- Hf2PbSrO6 (Amm2), substitutional Au on the Pb site, 1 in 4: HSE06 lattice constant a 4.124 Å, lattice constant b 8.199 Å, lattice constant c 8.078 Å, mean distance from the doped site to its 4 nearest neighbours 2.254 Å, change in volume per atom -2.517 %